Computed values

Task: estimate the hybrid DFT (HSE06) result for a C dangling bond (backed by three Si) with added H near the interface of SiO2 on the polar faces of 4H-SiC (1.0 Å into the 4H-SiC from interface 2, the C face, (000-1), of 4H-SiC against SiO2) (remark: one site in one model; a lower structure may be missing; this method missed its lab check).
Answer: passivation energy (negative if exothermic) relative to molecular H₂, for EF at the 4H-SiC mid-gap -2.19 eV

Task: estimate the r2SCAN+rVV10 result for the reaction HfCl4 → HfCl3* + Cl* at a full inhibitor layer of benzaldehyde (bound by benzaldehyde → C7H5O* + ½ H2; 2.5 per nm²) on clean Ru(0001) (simulation cell cross-section 1.57 nm²) (remark: the inhibitors move aside, over an unknown barrier).
Answer: net Bader charge of the reacting Ru atom at the TS 0.21 e, net Bader charge of the reacting Hf atom at the TS 2.44 e and net Bader charge of the reacting Cl atom at the TS -0.52 e

Q: What does DD-r2SCAN give for the point defect Irᵢ in 4H-SiC (P6₃mc, no. 186) (global-minimum configuration found for each charge state) (remark: not checked against measurements)?
A: The lowest eigenvalue of the elastic dipole tensor in charge state 0 (positive for lattice expansion) is 25.6 eV, the intermediate eigenvalue of the elastic dipole tensor in charge state 0 (positive for lattice expansion) is 29.2 eV and the maximum eigenvalue of the elastic dipole tensor Pij for q = 0 (positive = expansive) is 38.6 eV.

Q: What does HSE06 ΔSCF on r2SCAN+rVV10 geometries give for a surface Hf atom (bonded to 6 O, and to Cl of the adsorbate; 1.4 Å below the adsorbate-free surface's top heavy atom) beside reacted HCl (split into Cl (on Hf) and H (on O)) on amorphous HfO₂ surface with OH at an areal density of 6.7 nm⁻² (areal coverage of 0.84 per square nanometer) (remark: its lab check passed, but had no case like this; one small patch, and a learned potential made the glass; other products may be lower; less sure for a transition metal in a compound)?
A: The ΔBE(Hf 4f7/2) vs. the substrate peak is 1.06 eV.